First-principles data

We ran optB86b-vdW on a bilayer of MoSSe (S-Mo-Se from the bottom) on WSe2 in AbA AcA stacking (sites lettered from the bottom, anions in capitals, strained to a common lattice) (remark: not checked against measurements; sensitive to the choice of valence shells) and found that its stacking energy relative to AbA BaB is 72.52 meV per unit cell and its vertical distance between the nearest atomic planes of adjacent layers is 3.672 Å.